CuAl2-type AgIn₂ (at the r2SCAN equilibrium geometry) was studied in HSE, where its ballistic conductance per area (across the (001) plane) equals 0.822 ×10¹⁵ S/m², its ballistic conductance per area (across the (100) plane) equals 0.808 ×10¹⁵ S/m², its ballistic conductance per area (across the (110) plane) equals 0.745 ×10¹⁵ S/m², its ballistic conductance per area (across the (101) plane) equals 0.784 ×10¹⁵ S/m² and its ballistic conductance per area (across the (111) plane) equals 0.800 ×10¹⁵ S/m². Within HSE, a scandium dopant on a silicon site in 4H-SiC (most stable geometry for each charge state) (remark: not checked against measurements) is found to have a change in formation energy at a hydrostatic volume change of -1.5% (charge -1, Fermi level at the valence band top) of 217 meV, a change in formation energy at a hydrostatic volume change of +1.5% (charge -1, Fermi level at the valence band top) of -213 meV, a change in formation energy at -2% biaxial strain in the (001) plane (charge -1, Fermi level at the valence band top) of 510 meV, a change in formation energy at +2% biaxial strain in the (001) plane (charge -1, Fermi level at the valence band top) of -707 meV, a change in formation energy at -1% strain under uniaxial stress along [100] in the most favourable orientation (charge -1, Fermi level at the valence band top) of 48 meV and a change in formation energy at +1% strain under uniaxial stress along [100] in the most favourable orientation (charge -1, Fermi level at the valence band top) of -160 meV. Within r2SCAN-D4//ωB97X-D3(BJ), the gas-phase dissociative electron attachment e⁻ + ZrCl3(StBu) → ZrCl2(StBu) + Cl⁻ (remark: not checked against measurements) is found to have a thermochemical threshold energy at 0 K of 1.51 eV. the aqueous cleavage of the Si-O bond of Si(OH)2-O in the ring Si(OH)2O(SiH2O)3 (a cluster model of SiO2) by water (helped by H3PO4) (1 M etchant, 3 more waters treated explicitly, associative channel) was studied in ωB97M-V/C-PCM//B3LYP-D4 (remark: this method missed its lab check; in ωB97M-V/SMD it lies below a neighboring minimum, so is no barrier from that side), where its Gibbs energy of the first transition state relative to the separated reactants (Si-O forms and H transfer, 25 °C) equals 79.5 kJ/mol and its Gibbs energy of the second transition state relative to the separated reactants (H transfer, 25 °C) equals 88.8 kJ/mol. Within transition-state theory on CCSD(T)//PBE0-D3(BJ), the gas-phase reaction Cu(NEt2) → CuH + EtN=CHMe (remark: not checked against measurements) is found to have a log10 of the high-pressure rate constant in s⁻¹ (200 °C) of -1.2, a log10 of the high-pressure rate constant in s⁻¹ (300 °C) of 1.4 and a log10 of the high-pressure rate constant in s⁻¹ (400 °C) of 3.2. wurtzite AlN with substitutional Be on 18.8% of cations, charge-compensated by N vacancies on 6.25% of the N sublattice (fully relaxed Al₃₉Be₉N₄₅ supercell, one special quasi-random structure) was studied in GGA-PBEsol (remark: not checked against measurements), where its lattice constant a equals 3.094 Å and its lattice constant c equals 4.915 Å. Within r2SCAN+rVV10, adsorption structure of BF₃ on dehydrated a-SiO₂ bearing 1.4 free OH nm⁻² and strained, surface-exposed silicon atoms (coverage 0.69 per nm², reacted: split into BF2 (on O) and F (on Si), 1 B-F bond opened) (remark: this method missed its lab check; one small patch, and a learned potential made the glass; the surface is metastable, as it has a lower form; other products may be lower) is found to have a reactive adsorption energy from the gas (negative if exothermic) of -3.40 eV. Within rev-vdW-DF2, TiNBr adsorbed on N/Ti-terminated TiN(100) is found to have a shortest bond from adsorbate Ti to surface N of 1.93 Å, a shortest bond from adsorbate Ti to surface Ti of 2.74 Å, a shortest bond from adsorbate Br to surface Ti of 2.87 Å, a shortest bond from adsorbate N to surface Ti of 1.84 Å, a Ti-Br bond length within the adsorbate of 2.53 Å and a Ti-N bond length within the adsorbate of 1.78 Å. A gallium vacancy in ZB GaAs (most stable geometry for each charge state) was studied in HSE (remark: it may have changed its form), where its transition level above the valence band top at -2% biaxial strain in the (001) plane in the most favourable orientation (-1/-2) equals 0.470 eV. Within r2SCAN+SOC + Boltzmann transport with a constant mean free path, CaHgPb in No. 194 (at the r2SCAN equilibrium geometry) (remark: the same calculation in r2SCAN missed its lab check) is found to have an apparent carrier density from the size of the mean Hall coefficient at 295 K of 1.41 ×10²² cm⁻³ and a Hall mobility at 295 K per nm of mean free path of 1.57 cm²/(V s). the reaction SnF(NH₂)(g) + e⁻ → Sn(NH₂)(g) + F⁻(g) was studied in CCSD(T)//ωB97X-D3(BJ) (remark: not checked against measurements), where its thermochemical threshold energy at 0 K equals 1.91 eV. Within r2SCAN+rVV10, the reaction Ru(tmm)(CO)3 → Ru(tmm)(CO)2* + CO* (Ru(tmm)(CO)3 = tricarbonyl(trimethylenemethane)ruthenium) at a full inhibitor layer of aniline (bound by aniline → C6H6N* + ½ H2; 1.9 per nm²) on bare ruthenium(0001) (slab cell with a surface area of 1.57 nm²) is found to have a Bader charge of the reacting C atom at the transition state of 0.70 e.